Compound & Symmetry & System & Method & Remark & Result & measured \\
\hline
Sc3Ta2N3O4 & I-4m2 & - & DFT-r2SCAN & - & ρ 6.752 g cm⁻³; average distance from each atom to its closest neighbor 2.026 angstrom; lattice constant a 3.943 angstrom; unit-cell edge length c 19.07 angstrom; mean distance between the Sc site and its first-shell neighbors 2.683 angstrom & - \\
Ga$_{2}$InAlP$_{4}$ & P3m1 & P3m1 configuration, 30% heteroatomic pairs & DFT-PBEsol & - & ρ 3.921 g cm⁻³; average distance from each atom to its closest neighbor 2.381 angstrom; lattice constant a 3.914 angstrom; unit-cell edge length c 25.86 angstrom & - \\
CeNi4Pb & Cmmm & - & DFT-PBE & - & ρ 9.890 g cm⁻³; average distance from each atom to its closest neighbor 2.540 angstrom; lattice constant a 5.134 angstrom; unit-cell edge length b 9.044 angstrom; unit-cell edge length c 4.209 angstrom; mean bond length between the Pb site and its 8 nearest neighbours 2.706 angstrom & - \\
YCl & F-43m & - & r2SCAN+D3(BJ) & - & ρ 3.501 g cm⁻³; average distance from each atom to its closest neighbor 2.676 angstrom; lattice constant a 6.179 angstrom; shortest Y–X distance (X any atom) 2.676 angstrom & - \\
CdZnSiO$_{4}$ & Imma & - & DFT-PBEsol & - & ρ 5.966 g cm⁻³; average distance from each atom to its closest neighbor 1.812 angstrom; lattice constant a 5.897 angstrom; unit-cell edge length b 6.091 angstrom; unit-cell edge length c 8.366 angstrom; mean bond length between the Si site and its 4 nearest neighbours 1.668 angstrom & - \\
CaTl$_{2}$Sn & P4/mmm & - & DFT-r2SCAN & - & ρ 8.494 g cm⁻³; average distance from each atom to its closest neighbor 3.359 angstrom; lattice constant a 4.751 angstrom; unit-cell edge length c 4.917 angstrom; mean bond length between the Tl site and its 12 nearest neighbours 3.399 angstrom & - \\
Cd4S3Se & P3m1 & - & DFT-PBEsol & - & ρ 5.058 g cm⁻³; average distance from each atom to its closest neighbor 2.540 angstrom; lattice constant a 4.173 angstrom; unit-cell edge length c 13.60 angstrom; mean bond length between the Cd site and its 4 nearest neighbours 2.555 angstrom & - \\
Ta$_{2}$VN$_{3}$ & R32 & - & DFT (LDA) & - & ρ 12.91 g cm⁻³; average distance from each atom to its closest neighbor 2.140 angstrom; lattice constant a 4.936 angstrom; unit-cell edge length c 8.320 angstrom; mean bond length between the V site and its 6 nearest neighbours 2.151 angstrom & - \\
Fe$_{2}$Co$_{3}$Au$_{3}$ & P4mm & - & DFT-PBEsol & - & ρ 13.77 g cm⁻³; average distance from each atom to its closest neighbor 2.510 angstrom; lattice constant a 3.825 angstrom; unit-cell edge length c 7.246 angstrom; mean bond length between the Au site and its 12 nearest neighbours 2.755 angstrom & - \\
MoGa$_{2}$B$_{2}$ & Imm2 & - & DFT-PBE & - & ρ 6.682 g cm⁻³; average distance from each atom to its closest neighbor 2.040 angstrom; lattice constant a 3.241 angstrom; unit-cell edge length b 7.045 angstrom; unit-cell edge length c 5.595 angstrom; mean bond length between the Mo site and its 10 nearest neighbours 2.531 angstrom & - \\
LiAgSb2O6 & R32 & - & DFT-PBEsol & - & ρ 6.644 g cm⁻³; average distance from each atom to its closest neighbor 2.029 angstrom; lattice constant a 5.392 angstrom; unit-cell edge length c 13.53 angstrom; mean bond length between the Sb site and its 6 nearest neighbours 2.008 angstrom & - \\
1T-TaS2 & P-3m1 & - & PBE+D3(BJ) & - & ρ 7.312 g cm⁻³; average distance from each atom to its closest neighbor 2.466 angstrom; lattice constant a 3.330 angstrom; unit-cell edge length c 5.796 angstrom; mean bond length between the Ta site and its 6 nearest neighbours 2.466 angstrom & density = 7.16 g/cm³ (1s, x-ray), a = 3.365, c = 5.853 Å (1T, subcell, modified by charge density waves) \\
3R-NbSe2 & R3m & - & PBE+D3(BJ) & - & ρ 6.618 g cm⁻³; average distance from each atom to its closest neighbor 2.593 angstrom; lattice constant a 3.422 angstrom; unit-cell edge length c 18.62 angstrom; mean bond length between the Se site and its 3 nearest neighbours 2.595 angstrom & a = 3.45 Å (3R); NbSe2 (4H): density = 6.46 g/cm³ \\
Lu$_{2}$PN & P4/mmm & - & DFT-PBE & - & ρ 9.352 g cm⁻³; average distance from each atom to its closest neighbor 2.592 angstrom; lattice constant a 3.666 angstrom; unit-cell edge length c 5.217 angstrom; mean bond length between the Lu site and its 6 nearest neighbours 2.598 angstrom & - \\
MnCa$_{4}$S$_{5}$ & P$\bar{6}$m2 & - & DFT-PBE & - & ρ 2.318 g cm⁻³; average distance from each atom to its closest neighbor 2.692 angstrom; lattice constant a 4.735 angstrom; unit-cell edge length c 27.70 angstrom; mean bond length between the Ca site and its 4 nearest neighbours 2.744 angstrom & - \\
RePtNiGa & F$\bar{4}$3m & - & DFT-PBE & not the ground state & ρ 14.77 g cm⁻³; average distance from each atom to its closest neighbor 2.650 angstrom; lattice constant a 6.120 angstrom; mean bond length between the Re site and its 8 nearest neighbours 2.650 angstrom & - \\
RbGe₂AsBr₂ & P6̄m2, No. 187 & - & DFT-PBEsol & - & ρ 4.734 g cm⁻³; average distance from each atom to its closest neighbor 2.954 angstrom; lattice constant a 4.013 angstrom; unit-cell edge length c 11.71 angstrom; mean bond length between the Ge site and its 7 nearest neighbours 2.935 angstrom & - \\
Mo6IrAu & Pm-3 & +2% biaxial strain in the (110) plane & DFT-PBE & - & ρ 12.43 g cm⁻³; average distance from each atom to its closest neighbor 2.544 angstrom; maximum first-shell Au–neighbour separation r$_{max}$ 2.863 angstrom; out-of-plane strain ε$_{⊥}$ for the (110) orientation -2.204 % & - \\
FePtNi$_{2}$ & P$\bar{3}$m1 & - & DFT-PBE & - & ρ 12.10 g cm⁻³; average distance from each atom to its closest neighbor 2.522 angstrom; lattice constant a 2.649 angstrom; unit-cell edge length c 8.320 angstrom; mean bond length between the Pt site and its 12 nearest neighbours 2.667 angstrom & - \\
Ga$_{4}$N$_{3}$P & Imm2 & - & PBE+D3(BJ) & - & ρ 5.365 g cm⁻³; average distance from each atom to its closest neighbor 1.969 angstrom; lattice constant a 3.482 angstrom; unit-cell edge length b 10.23 angstrom; unit-cell edge length c 6.117 angstrom; mean distance between the Ga site and its first-shell neighbors 1.988 angstrom & - \\
zinc-blende ZnTe & - & -1.5% (001) biaxial strain & DFT-PBE & - & ρ 5.517 g cm⁻³; average distance from each atom to its closest neighbor 2.663 angstrom; shortest Zn nearest-neighbour distance 2.663 angstrom; maximum first-shell Zn–neighbour separation r$_{max}$ 2.663 angstrom; out-of-plane strain ε$_{⊥}$ for the (001) orientation 1.615 % & unstrained ZnTe (F-43m): density = 5.72 g/cm³ \\
InGa$_{3}$B$_{4}$O$_{12}$ & R32 & - & DFT-PBE & - & ρ 4.750 g cm⁻³; average distance from each atom to its closest neighbor 1.516 angstrom; lattice constant a 9.521 angstrom; unit-cell edge length c 7.470 angstrom; mean bond length between the In site and its 6 nearest neighbours 2.305 angstrom & - \\
ZrTiMo$_{2}$Si$_{4}$ & Pmm2 & - & DFT-r2SCAN & - & ρ 5.866 g cm⁻³; average distance from each atom to its closest neighbor 2.542 angstrom; lattice constant a 3.533 angstrom; unit-cell edge length b 7.273 angstrom; unit-cell edge length c 4.884 angstrom; mean distance between the Mo site and its first-shell neighbors 2.672 angstrom & - \\
PtAgCu$_{2}$ & R3m & - & DFT-PBEsol & - & ρ 12.99 g cm⁻³; average distance from each atom to its closest neighbor 2.572 angstrom; lattice constant a 2.712 angstrom; unit-cell edge length c 25.89 angstrom; mean bond length between the Pt site and its 12 nearest neighbours 2.730 angstrom & - \\